{"compound": "LaBi2Sb2", "space_group": "Cmcm", "method": "HLE17", "density of states N(E) averaged over approximately EF ± 0.2 eV [states/eV per atom]": 0.598}
{"compound": "IrCuO4(110) surface", "space_group": "No. 109", "system": "thickness t = 4.4 Å", "method": "r²SCAN", "density of states N(E) averaged over approximately EF ± 0.2 eV [states/eV per atom]": 0.937}
{"compound": "MgRhSb(110) surface", "space_group": "No. 216", "system": "thickness t = 6.6 Å", "method": "GGA-PBEsol", "density of states N(E) averaged over approximately EF ± 0.2 eV [states/eV per atom]": 0.560}
{"compound": "ScPt2Zn", "space_group": "I-4m2", "method": "SCAN+rVV10", "density of states N(E) averaged over approximately EF ± 0.2 eV [states/eV per atom]": 0.313, "mean carrier speed at the Fermi energy [10⁵ m/s]": 6.285}